Computed values

Formula & Symmetry & System & Functional & Remark & Isotropic HFCC for ¹³C [MHz] & Dipolar part of the ¹³C hyperfine interaction, (A∥ − A$_{iso}$)/2 [MHz] \\
\hline
4H-silicon carbide & #186 & Al-F pair (Al$_\text{Si}$–F$_\text{i}$), 4H polytype, charge -1, spin 1/2, on the hexagonal site of Si, about C1 symmetry, nucleus: C with 4 Si at 1.88 to 1.89 Å, 2.8 Å from the atom with the most spin & r2SCAN on HSE06 geometries & this charge is never the stable one; in a test radical the isotropic part was over 25% off the all-electron value & 24.7 & 6.79 \\